According to DFT (r2SCAN), La4AgZn2Al (R-3m, no. 166) has an atomic volume of 27.2 Å3/atom.
According to DFT-PBEsol, NbAu (Cmme, no. 67) has an atomic volume of 17.2 Å3/atom.
According to DFT (r2SCAN), LaY2Fe2Ni7 (C2, no. 5) has an atomic volume of 15.0 Å3/atom.
At the DFT (r2SCAN) level, La2PdPtPAsO2 (Pmm2) shows an atomic volume of 18.3 Å3/atom.
At the DFT-PBEsol level, Ba2ZrTaO6 (Fm-3m, no. 225) shows an atomic volume of 14.1 Å3/atom.
At the DFT-PBEsol level, Mn2Fe2Co (R3m, no. 160) shows an atomic volume of 10.1 Å3/atom.
According to PET-OMAD-S (machine-learned potential), MgCdZn2S4 (I-42m, no. 121) has an atomic volume of 21.3 Å3/atom.
At the DFT-PBEsol level, Sr3ZnIn (Cmcm, no. 63) shows an atomic volume of 34.5 Å3/atom.